Simulation summary

NbWS3Se (space group P3m1), neutral Se-on-W antisite, 24-atom cell, from the pure elements / DFT-LDA (remark: doubtful: it includes the strain energy of another functional's geometry) / formation energy: 5.15 eV
Ga2AlAs3 (space group Pm), Va_As^{0} (site 5 of 6), 24-atom simulation cell, with respect to the elemental phases / DFT-LDA (remark: doubtful: it includes the strain energy of another functional's geometry) / formation energy: 3.33 eV